crystal & symmetry & theory & E$_f$ [eV per atom] \\
\hline
rhombohedral K3 O8 Re1 Te1 & R3m & DFT (r2SCAN) & -1.77 \\
V6FeRu5 & Immm & DFT (r2SCAN) & -0.28 \\
Ga$_2$Te$_2$S & Cc & r²SCAN+rVV10 & -0.48 \\
SrEuN$_4$ & C2 & DFT (r2SCAN) & -0.72 \\
SrRhAl$_4$Si$_2$ & P4/mmm & DFT (r2SCAN) & -0.58 \\
CaNiPuS$_3$ & Cmcm & DFT (r2SCAN) & -1.75 \\
Na2UGeO6 & P42/m & DFT (r2SCAN) & -2.54 \\
VRhIrPt & Pmmm & DFT (r2SCAN) & -0.48 \\